Calculated properties

interstitial H in amorphous In-Sn oxide (In:Sn = 5:1), 14 sampled sites that can trap electrons, Fermi level at the conduction band minimum
functional: HSE06 (relaxed in HSE06)
remark: a learned potential made the glass; not checked against measurements
percentage of sites with q = +1 as the lowest-energy charge state: 100 %

H_O in a-InSnO (In:Sn = 9:1), 8 sampled sites that can trap electrons, Fermi level at the conduction band minimum
functional: DD-PBE0
remark: a learned potential made the glass; not checked against measurements
percentage of sites with q = +1 as the lowest-energy charge state: 100 %